Computed values

[PET-OMat-S (machine-learned potential)] NiCo3 (space group P4/nmm) (remark: without LO-TO splitting): maximum zone-center phonon frequency (no LO-TO splitting) = 266 cm-1
[SevenNet-0 (machine-learned potential)] Mg2In3 (space group R-3m, #166) (remark: without LO-TO splitting): maximum zone-center phonon frequency (no LO-TO splitting) = 199 cm-1
[SevenNet-l3i5 (machine-learned potential)] Mn2Hg2S3Te (space group Pmmm, #47) (remark: not the ground state; without LO-TO splitting): maximum zone-center phonon frequency (no LO-TO splitting) = 240 cm-1
[r2SCAN+D4] Li6UO6 (space group R-3m, #166) (remark: without LO-TO splitting): maximum zone-center phonon frequency (no LO-TO splitting) = 723 cm-1
[PET-MAD-S 1.6+D3(BJ) (machine-learned potential)] W2TiS5Te (space group Cm, #8) (remark: without LO-TO splitting): maximum zone-center phonon frequency (no LO-TO splitting) = 409 cm-1
[MACE-MPA-0 (machine-learned potential)] TiCr4Mo2 (space group R-3m) (remark: without LO-TO splitting): maximum zone-center phonon frequency (no LO-TO splitting) = 267 cm-1
[GFN1-xTB (tight binding)] Ag3BrI2 (space group Imm2) (remark: without LO-TO splitting): maximum zone-center phonon frequency (no LO-TO splitting) = 152 cm-1
[EAM (force field)] Fe5Co4Pt (space group P4/mmm, #123) (remark: doubtful: it relaxed to a cell whose proportions differ from the given one's by over 8%; without LO-TO splitting): maximum zone-center phonon frequency (no LO-TO splitting) = 289 cm-1
[PET-OMat-S (machine-learned potential)] Pt2Ni3IrAl6 (space group Amm2, #38) (remark: without LO-TO splitting): maximum zone-center phonon frequency (no LO-TO splitting) = 391 cm-1
[MACE-MPA-0 (machine-learned potential)] Pb2ZnGe2O7 (space group P-421m) (remark: without LO-TO splitting): maximum zone-center phonon frequency (no LO-TO splitting) = 793 cm-1
[MACE-MPA-0+D3(BJ) (machine-learned potential)] CsLiO8BrCl (space group R3m, #160) (remark: without LO-TO splitting): maximum zone-center phonon frequency (no LO-TO splitting) = 1023 cm-1
[PET-OMat-S (machine-learned potential)] Cd6S4SeTe (space group P3m1) (remark: without LO-TO splitting): maximum zone-center phonon frequency (no LO-TO splitting) = 275 cm-1
[DFT-PBEsol] HfFeH (space group Pmma, #51) (remark: without LO-TO splitting): maximum zone-center phonon frequency (no LO-TO splitting) = 1499 cm-1
[rVV10] CH7P7Se4 (space group Pc) (remark: without LO-TO splitting): maximum zone-center phonon frequency (no LO-TO splitting) = 2333 cm-1
[rVV10] GeH3Cl (space group Cmc2_1, #36), at 2 GPa (remark: without LO-TO splitting): maximum zone-center phonon frequency (no LO-TO splitting) = 2172 cm-1
[DFT-HSE06] Cu2InBi (space group Pmm2) (remark: without LO-TO splitting): maximum zone-center phonon frequency (no LO-TO splitting) = 188 cm-1
[MACE-MPA-0 (machine-learned potential)] antiperovskite Cu4N (remark: without LO-TO splitting): maximum zone-center phonon frequency (no LO-TO splitting) = 557 cm-1
[DFT-PBEsol] BeCdSi2As4 (space group I-4, #82) (remark: without LO-TO splitting): maximum zone-center phonon frequency (no LO-TO splitting) = 479 cm-1
[DFT-PBEsol] LiB (space group P6_3/mmc, #194) (remark: without LO-TO splitting): maximum zone-center phonon frequency (no LO-TO splitting) = 1407 cm-1
[PET-MAD-S 1.6 (machine-learned potential)] Rh4Zn3As (space group I4/mmm) (remark: without LO-TO splitting): maximum zone-center phonon frequency (no LO-TO splitting) = 251 cm-1
[DFT (LDA)] Tl2SCl4Br2 (space group I4/mmm) (remark: without LO-TO splitting): maximum zone-center phonon frequency (no LO-TO splitting) = 349 cm-1
[r2SCAN+D3(BJ)] C12H4Br4O2 (space group P2_1/c, #14), at 6 GPa (remark: without LO-TO splitting): maximum zone-center phonon frequency (no LO-TO splitting) = 3240 cm-1
[PET-OMat-S (machine-learned potential)] Ba6AlSbP (space group P-6, #174) (remark: without LO-TO splitting): maximum zone-center phonon frequency (no LO-TO splitting) = 179 cm-1
[MACE-MPA-0 (machine-learned potential)] In2GaBAs4 (space group I-42m, #121) (remark: without LO-TO splitting): maximum zone-center phonon frequency (no LO-TO splitting) = 387 cm-1